First-principles data

| crystal | space group | method | result |
|---|---|---|---|
| terbium titanium vanadium nitride (TbTiVN4) | #160 | r²SCAN | formation energy -1.35 eV atom⁻¹ |
| manganese iron indium oxide (MnFeIn2O6) | #187 | LDA+U | spin-spiral twist rate from the generalised Bloch theorem 712 ° per nm |
| Fe-Rh-Ga compound FeRhGa2 | #139 | r²SCAN | highest magnetic moment on any atom 2.52 Bohr magnetons; magnetization 0.00 T; magnitude of the spin polarisation P at the Fermi energy 0.00 %; ferromagnetic stabilization energy relative to the lowest competing magnetic order -178 meV per magnetic atom |
| Sr3Co2O5Br2 | #68 | r2SCAN+U+rVV10 | net magnetic moment μ 0.00 μB per atom |
| SrAcFeTaO6 | #2 | r2SCAN+U | net magnetic moment μ 0.00 μB per atom |
| Cr-Sn-Bi compound Cr2SnBi4 | #164 | r2SCAN+rVV10 | formation energy 0.06 eV atom⁻¹ |
| bismuth iron oxide (BiFe3O6) | #19 | r2SCAN+U+rVV10 | mean atomic volume 11.3 Å³ per atom |
| yttrium indium nitride (Y4InN5) | #12 | r²SCAN | K0 169 GPa |